{"compound": "AlRhF₆", "space_group": "R3̄", "method": "MS2", "remark": "doubtful: it includes the strain energy of another functional's geometry", "ΔH_mix relative to RhF₃ (R3̄c) and AlF₃ (R3̄c) [meV/atom]": 31.15}